hydroxylated monoclinic HfO$_{2}$($\bar{1}$11) surface (2.3 terminal OH/nm², 2.3 bridging OH/nm²), surface Hf atom (bonded to 6 O, and to N of the adsorbate; 1.5 Å below the adsorbate-free surface's top heavy atom; one of 2 alike) beside intact adsorbed SiH2(NEt2)2, adsorbed at an areal density of 0.57/nm² by HSE06 ΔSCF on r2SCAN+rVV10 geometries (remark: its lab check passed, but had no case like this; less sure for a transition metal in a compound) -> binding energy offset of the hafnium 4f7/2 photoemission peak from the substrate's own peak 0.03 eV
O vacancy near the interface of nitrided SiO2 on 4H-SiC(11-20), site in the amorphous SiO$_{2}$ film, 2.0 Å off interface 1, CN = 2 (Si) by DFT-HSE06 (remark: one site in one model; one charge is only metastable; this method missed its lab check) -> E(+2/0) − E$_{V}$ in terms of the 4H-SiC valence band edge -0.13 eV, energy of the 4H-SiC CBM above the +2/0 transition level 3.26 eV, +2/0 CTL referenced to the VBM of amorphous SiO$_{2}$ 2.42 eV, energy from the +2/0 transition level up to the amorphous SiO$_{2}$ CBM 5.05 eV, E(+1/0) − E$_{V}$ in terms of the 4H-SiC valence band edge -0.84 eV, energy of the 4H-SiC CBM above the +1/0 transition level 3.98 eV
reaction Ru(C2H5)Cp(CO)2* → Ru(cyclo[CCHCHCHCH])(C2H5)(CO)2* + H* on Ru(0001) precovered with 3.1 C2H5 per nm², supercell area of 1.59 nm² by RPBE//rev-vdW-DF2 (remark: any barrier to entering the layer is left out) -> energy of the activated complex relative to the reactant in the gas phase 1.13 eV
tetragonal pentamolybdenum trisilicide (Mo$_{5}$Si$_{3}$) in I4/mcm, structure type W$_{5}$Si$_{3}$, shear plane (110), shear direction [001], other σ$_{ij}$ = 0 by RPBE (remark: the same calculation in r2SCAN missed its lab check) -> ideal shear strength τ$_{max}$ (first peak of true stress vs. strain) 15.6 GPa
Pb adatom on free-standing O-doped 1H-WSe$_{2}$ monolayer (one upper-face Se replaced by O) by RPBE on r2SCAN+rVV10 geometries (remark: the same calculation in r2SCAN+rVV10 missed its lab check) -> E$_{ads}$ at the most favorable site, referenced to the isolated atom, positive for binding 0.35 eV, transition-state energy for penetration relative to the free atom 5.66 eV, energy of the most strongly bound site measured from the adatom state on the pristine sheet 0.08 eV, ΔE$_{TS}$ for passing through the sheet (ref. adatom on pristine sheet) 6.08 eV
bare hexagonal La2O3(0001), F atom (bonded to C; one of 5 alike) of intact adsorbed hexafluoroacetylacetone (enol), coverage 0.83 per nm² by r2SCAN on r2SCAN+rVV10 geometries -> ground-state Bader charge of F -0.67 e, spread of initial-state F 1s binding-energy shifts over like sites (maximum minus minimum) 0.29 eV
c-boron nitride, antisite N on the B sublattice, charge +1, spin 1/2, about C3v symmetry, nucleus: N with 4 B at 1.55 to 1.57 Å, 2.4 Å from the atom with the most spin, mean of 3 alike by r2SCAN on HSE06 geometries (remark: in a test radical the isotropic part was over 25% off the all-electron value) -> isotropic ¹⁴N hfcc 6.54 MHz, ¹⁴N anisotropic hyperfine constant b (A∥ = a + 2b) 1.47 MHz
Cu on the Al site at the coincidence interface between RhAl(110) and O-terminated α-quartz SiO$_{2}$(0001), most stable site, solute coverage 1 atom per 1.25 nm², 10:6 coincidence cell, 0° rotation, SiO$_{2}$ strained 0.9% and -1.1% by DFT-r2SCAN (remark: an idealized interface, with no sites tried inside the SiO2; the partner has distorted) -> smallest Cu-Rh spacing around the Cu solute 2.49 Å, smallest Cu-Al spacing around the Cu solute 2.87 Å, net Bader charge of the Cu solute 0.15 e, Hirshfeld-projected local moment on the Cu impurity atom 0.00 Bohr magnetons, Voronoi volume V$_{V}$ of solute Cu 13.1 Å3